bare AlN(10-10), surface Al atom (bonded to 3 N, and to N of the adsorbate; 0.1 Å above the adsorbate-free surface's top heavy atom) beside intact adsorbed SiH3(NMe2), coverage 1.08 per nm²; HSE06 ΔSCF on r2SCAN+rVV10 geometries (remark: its lab check passed, but had no case like this; at best metastable, as a reacted form is lower); Al 2p3/2 BE shift from the substrate signal 0.43 eV
pristine α-Al₂O₃(0001), Al atom (bonded to C and 2 Cl, and to 3 O of the surface) of intact adsorbed AlMeCl2, surface coverage 0.73 nm⁻²; r2SCAN ΔSCF on r2SCAN+rVV10 geometries (remark: not checked against measurements); core-level Al 2p3/2 binding-energy shift (relative to Al bonded to C and 2 Cl in gaseous AlMeCl2) -1.20 eV; initial-state part of the Al 2p3/2 shift (relative to Al bonded to C and 2 Cl in gaseous AlMeCl2) 0.07 eV; final-state (screening) part of the Al 2p3/2 shift (relative to Al bonded to C and 2 Cl in gaseous AlMeCl2) -1.27 eV